compound; case; functional; remark; segregation energy (mid-film reference, negative values favorable) [eV per Gd]
free-standing (100) slab of polar orthorhombic (Pca21) HfO₂ with 6 cation layers; polarization axis c, 1×2 in-plane supercell, no surface passivation, 2 Hf replaced by Gd plus 1 O vacancy per 51 Å², substitution one cation layer below the outermost; r2SCAN+rVV10; "this method missed its lab check; the doped film is only metastable with the dopants in the middle"; -0.221